r2SCAN+rVV10 gives a surface Al atom (bonded to 6 Ru and 4 Al, and to Ta of the adsorbate; level with the adsorbate-free surface's top heavy atom; one of 2 alike) beside reacted TaCl5 (split into Cl4Ta (on Al and Ru) and Cl (on Al and Ru)) on bare, unpassivated (110) RuAl (adsorbate coverage of 1.00 per nm²) (remark: other products may be lower) a shortest bond length Al-Ru of 2.52 Å, a longest bond length Al-Ru of 2.59 Å, a shortest bond length Al-Al of 2.92 Å, a longest bond length Al-Al of 2.98 Å and a bond length Al-Ta (to the adsorbate) of 3.11 Å.